{"compound": "(10-10) surface of α-quartz SiO2 bearing 7.6 vicinal silanols per nm²", "system": "band of the O-H stretch of hydrogen-bonded OH bonded to Hf and Si (the higher in wavenumber of 2 such; one mode per cell) at the reacting site after the step O-H* + HfCl4 → O-HfCl3* + HCl, computational cell 1.3 nm² in area", "method": "rev-vdW-DF2", "remark": "the product may have lower forms", "average bond length for the stretching mode [Å]": 0.984}